First-principles data

| compound | symmetry | case | method | calculated smallest direct gap [eV] |
|---|---|---|---|---|
| orthorhombic GeF<sub>2</sub> | P2<sub>1</sub>2<sub>1</sub>2<sub>1</sub>, #19 | under biaxial strain of -0.5% in the (100) plane | rev-vdW-DF2 | 4.404 |